BaSr2Hg4 (space group Immm) (-1.5% biaxial strain in the (001) plane) was studied in hybrid DFT (HSE06), where its DOS within ~0.2 eV of EF equals 0.681 states/eV per atom, its strain energy per atom equals 1.658 meV per atom and its direction-averaged in-plane stress σip (positive for tension) equals -0.498 GPa.

Within DFT (LDA), FePd2 (space group Pnma) is found to have a DOS within ~0.4 eV of EF of 0.882 states/eV per atom, a spin polarisation near the Fermi level of -58.69 % and a largest on-site spin moment of 3.126 Bohr magnetons.